With MS-B86bl, we obtain for the (100) surface of Ti2Ni2Al (P4/mbm) (6.7 Å film) a DOS near EF (about ±0.2 eV) of 1.003 states/eV per atom.

Calculations on YScRuAg (P4mm, No. 99) with HSE12s+SOC yield a DOS near EF (about ±0.2 eV) of 0.423 states/eV per atom.

With PBEsol, we obtain for the (001) face of Pb8Te (I4/mmm, No. 139) (5.0 Å slab) (remark: doubtful) a DOS near EF (about ±0.2 eV) of 0.228 states/eV per atom.

With PBEsol, we obtain for Hf2Rh6C (Fm-3m, No. 225) a DOS near EF (about ±0.2 eV) of 0.653 states/eV per atom, a VRH shear modulus G of 117.4 GPa, a modulus of elasticity (Hill average) of 305.6 GPa, an elastic stiffness c11 of 383.5 GPa, an elastic stiffness c12 of 193.1 GPa and an elastic stiffness c44 of 135.1 GPa.

With PBEsol, we obtain for Ba2Sr6Ca (C2/m, No. 12) a DOS near EF (about ±0.2 eV) of 1.348 states/eV per atom.

With SG4, we obtain for Zr5C4N (Immm, No. 71) a DOS near EF (about ±0.2 eV) of 0.176 states/eV per atom.

Calculations on the (001) face of VO (P4/nmm, No. 129) (4.5 Å slab) with PBEsol+U yield a DOS near EF (about ±0.2 eV) of 0.489 states/eV per atom, a degree of spin polarisation around EF of 72.21 % and a maximum spin magnetic moment on a single atom of 2.534 Bohr magnetons.

With r2SCAN+rVV10, we obtain for the (11-20) surface of Be6NiZn (R-3m) (7.3 Å film) a DOS near EF (about ±0.2 eV) of 0.254 states/eV per atom.